DFT results

With DFT (r2SCAN), we obtain for the recoil ejection of H from the surface of dimerized Ge(100) (2×1) with a single H chemisorbed on every dimer atom (kick along the outward normal to the H atom, which has 1 H-Ge bond to the surface and is outermost, 1.28 nm² cell at 0 K) a H–Ge distance (bond to the surface, before recoil) of 1.55 Å and a Bader charge on the kicked H atom before the kick of -0.28 e.